With r2SCAN, we obtain for cubic Pt$_{6}$GaSn (space group Fm-3m, #225) (at 9 GPa) a volume of 15.1 Å³/atom.

Calculations on trigonal Nb$_{6}$C (space group P-31m, #162) with r2SCAN yield a volume of 16.8 Å³/atom.

With PET-MAD-S 1.6 (machine-learned potential), we obtain for tetragonal Be$_{2}$SnPbAs$_{4}$ (space group I-4, #82) (at 4 GPa) a volume of 21.6 Å³/atom.

Calculations on orthorhombic Ta$_{2}$NbIr$_{3}$Ga$_{3}$ (space group Amm2, #38) with PET-MAD-S 1.6 (machine-learned potential) yield a volume of 15.5 Å³/atom.